compound & space group & functional & magnetic moment [μB/atom] \\
\hline
SrLaMgSbO6 & P21 & r2SCAN & 0.00 \\
Mn2Al3 & P4132 & r2SCAN & 0.00 \\
Pb$_8$Zr$_7$TiO$_{24}$ & Pm$\bar{3}$m & r²SCANh & 0.00 \\
Ru$_{63}$Ir & Fmm2 & r2SCAN & 0.00 \\
NpAl$_3$ & Pm$\bar{3}$m & r2SCAN & 0.00 \\
Sr$_{24}$Hf$_5$ZrO$_{36}$ & P$\bar{3}$ & r²SCAN0 & 0.00 \\
Sc$_5$Mo$_2$ & I4/mmm & PBEsol & 0.00 \\
BiMgO3 & R3 & HSE06 & 0.00 \\
Ta$_2$As$_4$O$_{15}$ & P2$_1$ & r2SCAN & 0.00 \\
CoGe$_2$ & Cmce & PBEsol & 0.00 \\
Ti$_3$NbIn$_2$ & Cmmm & r2SCAN & 0.00 \\
Rb$_2$AgHg$_2$Cl$_8$ & C2/m & r²SCAN+rVV10 & 0.00 \\